DFT results

Fe<sub>0.88</sub>P<sub>0.12</sub> amorphous alloy
functional: r2SCAN
remark: a learned potential made the glass; some cells are partly ordered
density: 7.29 g/cc